Computed values

Within r²SCAN, NdRh3C [Pm-3m, #221] is found to have an E_f of -0.44 eV atom⁻¹.
Within r²SCAN, Sc4In3 [R-3, #148] is found to have an E_f of -0.49 eV atom⁻¹.
Hg3PuTe2F6 [C2/m] was studied in r²SCAN+rVV10, where its E_f equals -2.16 eV atom⁻¹.
Ba2AuPaTe5 [Cmc2_1, #36] was studied in r²SCAN+rVV10, where its E_f equals -1.33 eV atom⁻¹.
Within r²SCAN, YScZr [C2/m, #12] is found to have an E_f of 0.10 eV atom⁻¹.
Cs2AuCl5 [I4mm, #107] was studied in r²SCAN+rVV10, where its E_f equals -1.47 eV atom⁻¹.
Within r²SCAN+U, SrMgCo(PO4)2 [P-1, #2] is found to have an E_f of -2.74 eV atom⁻¹.
Within r²SCAN+rVV10, C13H5ClO9Ru3 [P-1, #2] is found to have an E_f of -0.48 eV atom⁻¹.
KNaRe2O8 [C2/m, #12] was studied in r²SCAN, where its E_f equals -1.97 eV atom⁻¹.
Ag2AuTe2 [C2/m, #12] was studied in r²SCAN+rVV10, where its E_f equals 0.00 eV atom⁻¹.
Within r²SCAN, NbVFe4 [F-43m] is found to have an E_f of 0.02 eV atom⁻¹.
Ag4Sn [I4/m, #87] was studied in r²SCAN, where its E_f equals 0.03 eV atom⁻¹.
Within r²SCAN, V5Al3 [I4/mmm, #139] is found to have an E_f of -0.21 eV atom⁻¹.
Within r²SCAN+rVV10, Cs2AgHCl6 [P4_2/mnm, #136] is found to have an E_f of -1.32 eV atom⁻¹.
Within r²SCAN, TlSr2Cu2AmO7 [Pmm2, #25] is found to have an E_f of -2.00 eV atom⁻¹.
PrHIBr [P-3m1, #164] was studied in r²SCAN+rVV10, where its E_f equals -1.60 eV atom⁻¹.
Within r²SCAN, Nb2CrFe3 [P63/mmc] is found to have an E_f of 0.02 eV atom⁻¹.
Within r²SCAN, Mo4SnGeC2 [P-6m2, #187] is found to have an E_f of -0.02 eV atom⁻¹.
Sr2Cu4ZnSi3 [P-4m2, #115] was studied in r²SCAN, where its E_f equals -0.30 eV atom⁻¹.
CaY4 [I4/m, #87] was studied in r²SCAN, where its E_f equals 0.12 eV atom⁻¹.
Li8YO6 [R-3, #148] was studied in r²SCAN, where its E_f equals -2.15 eV atom⁻¹.
Within r²SCAN, Mn3CoP2 [Pmc21] is found to have an E_f of -0.58 eV atom⁻¹.
Mg3Au2Pb [P4/mmm, #123] was studied in r²SCAN, where its E_f equals -0.43 eV atom⁻¹.
Ta [P-42_1m, #113] was studied in r²SCAN, where its E_f equals -0.01 eV atom⁻¹.